{"compound": "Ru", "space_group": "P63/mmc", "system": "H-O pair (interstitial H and interstitial O), 96-site supercell, 2.44 Å apart, sharing 2 host neighbours, H beside 6 Ru, O beside 4 Ru", "method": "PBEsol on rescaled r²SCAN geometries", "remark": "not checked against measurements", "binding energy of the complex (positive if association is favoured) [eV]": -0.112}